| Crystal | Space group | System | Theory | Remark | Result |
|---|---|---|---|---|---|
| monoclinic Ba₂Ge₂S₃Se₃ | C2/m | - | LDA | doubtful: it includes the strain energy of another functional's geometry | ΔE_f -0.93 eV atom⁻¹ |
| hexagonal Zr₁₀Al₃As₃ (zirconium aluminum arsenide) | P-62m | - | PBE | - | volume 20.2 A^3/atom |
| Sc3InAlN5 | R3m | +2% uniaxial strain along [1-100] | LDA | doubtful | m_e* 0.45 m_e |
| monoclinic W-Mo-Pt compound WMo₂Pt₆ | C2/m | - | EAM (force field) | without LO-TO splitting | ω_max(Γ) 172 cm^-1 |